DFT (LDA) gives the (110) surface of Ca3BN3 [P4/mmm] (7.6 Å film) an electron affinity of 2.44 eV.